Computed values

Ni2Al3 (space group P-3m1), v(Ni) by RPBE + dilute-defect thermodynamics (remark: not checked against measurements) → effective energy of formation of the defect at low temperature, stoichiometric crystal 0.67 eV
OsSi (space group Pm-3m), Si(Os) by r2SCAN + dilute-defect thermodynamics (remark: not checked against measurements) → effective energy of formation of the defect at low temperature, stoichiometric crystal 2.71 eV
ZrSi2 (space group Cmcm), v(Si), the 4c Si site whose nearest neighbor is Si at 2.39 Å by PBEsol + dilute-defect thermodynamics (remark: not checked against measurements) → effective energy of formation of the defect at low temperature, stoichiometric crystal 1.22 eV
Re2Al (space group I4/mmm), v(Al) by RPBE + dilute-defect thermodynamics (remark: not checked against measurements) → effective energy of formation of the defect at low temperature, stoichiometric crystal 2.62 eV
TaSi2 (space group P6222), off-center Si on Ta's site by RPBE + dilute-defect thermodynamics (remark: not checked against measurements) → effective energy of formation of the defect at low temperature, stoichiometric crystal 3.04 eV
Al6Re (space group Cmcm), interstitial Al by RPBE + dilute-defect thermodynamics (remark: not checked against measurements; a host atom left its site as it relaxed) → effective energy of formation of the defect at low temperature, stoichiometric crystal 1.32 eV
TiSi2 (space group Fddd), v(Si), with a the shortest axis and c the longest by PBEsol + dilute-defect thermodynamics (remark: not checked against measurements) → effective energy of formation of the defect at low temperature, stoichiometric crystal 2.71 eV
ZrAl (space group Cmcm), Zr(i), having pushed one Al off its site by PBEsol + dilute-defect thermodynamics (remark: not checked against measurements; may depend on the cell's size) → effective energy of formation of the defect at low temperature, stoichiometric crystal 3.38 eV
CoSi2 (space group Fm-3m), v(Si) by r2SCAN + dilute-defect thermodynamics (remark: not checked against measurements) → effective energy of formation of the defect at low temperature, stoichiometric crystal 2.32 eV
Al3Ti (space group I4/mmm), Al(i), D022 structure by PBEsol + dilute-defect thermodynamics (remark: not checked against measurements; a host atom left its site as it relaxed) → effective energy of formation of the defect at low temperature, stoichiometric crystal 2.39 eV
Al8Mo3 (space group C2/m), Al(i), cell with β = 101° by r2SCAN + dilute-defect thermodynamics (remark: not checked against measurements; a host atom left its site as it relaxed; may not be converged with the cell's size) → effective energy of formation of the defect at low temperature, stoichiometric crystal 3.91 eV
Al4Ca (space group I4/mmm), Al(Ca) by PBEsol + dilute-defect thermodynamics (remark: not checked against measurements) → effective energy of formation of the defect at low temperature, stoichiometric crystal 0.43 eV
Ru2Si (space group Pnma), Si vacancy by PBEsol + dilute-defect thermodynamics (remark: not checked against measurements) → effective energy of formation of the defect at low temperature, stoichiometric crystal 2.93 eV
Cu2Al3 (space group P-3m1), v(Cu) by PBEsol + dilute-defect thermodynamics (remark: not checked against measurements) → effective energy of formation of the defect at low temperature, stoichiometric crystal 0.25 eV
HfAl (space group Cmcm), interstitial Hf, having pushed one Al off its site by PBEsol + dilute-defect thermodynamics (remark: not checked against measurements; may depend on the cell's size) → effective energy of formation of the defect at low temperature, stoichiometric crystal 3.86 eV
AuAl (space group P21/m), Al vacancy, the 2e Al site whose nearest neighbor is Au at 2.59 Å, cell with β = 92° by r2SCAN + dilute-defect thermodynamics (remark: not checked against measurements) → effective energy of formation of the defect at low temperature, stoichiometric crystal 0.75 eV
Pd2Si (space group P-62m), Si(Pd), the 3f Pd site by RPBE + dilute-defect thermodynamics (remark: not checked against measurements; the crystal distorts easily, so it may depend on the cell; may depend on the cell's size) → effective energy of formation of the defect at low temperature, stoichiometric crystal 2.16 eV
Os2Al3 (space group I4/mmm), Os on Al's site, the 2a Al site by r2SCAN + dilute-defect thermodynamics (remark: not checked against measurements) → effective energy of formation of the defect at low temperature, stoichiometric crystal 1.32 eV
Mo5Si3 (space group I4/mcm), v(Mo), the 4b Mo site by PBEsol + dilute-defect thermodynamics (remark: not checked against measurements) → effective energy of formation of the defect at low temperature, stoichiometric crystal 1.22 eV
Al3Y (space group P6_3/mmc), v(Al) by PBEsol + dilute-defect thermodynamics (remark: not checked against measurements) → effective energy of formation of the defect at low temperature, stoichiometric crystal 1.56 eV
RhSi (space group P213), Si vacancy by RPBE + dilute-defect thermodynamics (remark: not checked against measurements) → effective energy of formation of the defect at low temperature, stoichiometric crystal 1.00 eV
Al2Ca (space group Fd-3m), Ca(Al) by RPBE + dilute-defect thermodynamics (remark: not checked against measurements) → effective energy of formation of the defect at low temperature, stoichiometric crystal 1.73 eV
Al3Lu (space group Pm-3m), v(Al) by PBEsol + dilute-defect thermodynamics (remark: not checked against measurements) → effective energy of formation of the defect at low temperature, stoichiometric crystal 1.35 eV
Zr3Al (space group Pm-3m), Zr(Al) by r2SCAN + dilute-defect thermodynamics (remark: not checked against measurements) → effective energy of formation of the defect at low temperature, stoichiometric crystal 0.86 eV
YSi (space group Cmcm), v(Y) by r2SCAN + dilute-defect thermodynamics (remark: not checked against measurements) → effective energy of formation of the defect at low temperature, stoichiometric crystal 2.08 eV
Pt2Si (space group I4/mmm), Si vacancy by r2SCAN + dilute-defect thermodynamics (remark: not checked against measurements) → effective energy of formation of the defect at low temperature, stoichiometric crystal 1.13 eV
LaSi2 (space group I4_1/amd), v(Si) by RPBE + dilute-defect thermodynamics (remark: not checked against measurements) → effective energy of formation of the defect at low temperature, stoichiometric crystal 0.75 eV
CuAl2 (space group I4/mcm), Al(i), having pushed one Cu off its site by PBEsol + dilute-defect thermodynamics (remark: not checked against measurements) → effective energy of formation of the defect at low temperature, stoichiometric crystal 1.56 eV
Pd2Al3 (space group P-3m1), Pd on Al's site, the 1a Al site by r2SCAN + dilute-defect thermodynamics (remark: not checked against measurements) → effective energy of formation of the defect at low temperature, stoichiometric crystal 2.84 eV
Al2Lu (space group Fd-3m), interstitial Lu, having pushed one Al off its site by PBEsol + dilute-defect thermodynamics (remark: not checked against measurements; may not be converged with the cell's size) → effective energy of formation of the defect at low temperature, stoichiometric crystal 4.66 eV
Al3Sc (space group Pm-3m), Sc(i), having pushed one Al off its site by RPBE + dilute-defect thermodynamics (remark: not checked against measurements; may not be converged with the cell's size) → effective energy of formation of the defect at low temperature, stoichiometric crystal 4.06 eV
Al2Ti (space group Cmmm), Ti(Al), the 2d Al site, with the a axis shorter than b by RPBE + dilute-defect thermodynamics (remark: not checked against measurements; it's magnetic in only some functionals) → effective energy of formation of the defect at low temperature, stoichiometric crystal 1.25 eV